First-principles data

When a surface Al atom (bonded to 3 O, and to F of the adsorbate; 0.2 Å above the adsorbate-free surface's top heavy atom) beside intact adsorbed hexafluorobutadiene on bare, unpassivated (0001) surface of the α polymorph of Al<sub>2</sub>O<sub>3</sub> (coverage 0.73 per nm²) is calculated with HSE06 ΔSCF on r2SCAN+rVV10 geometries (remark: its lab check passed, but had no case like this; its calibration, in a metal, may not carry over), the core-level Al 2p3/2 binding energy (from the vacuum level of the adsorbate-free surface, calibrated to one measured line) is 78.98 eV.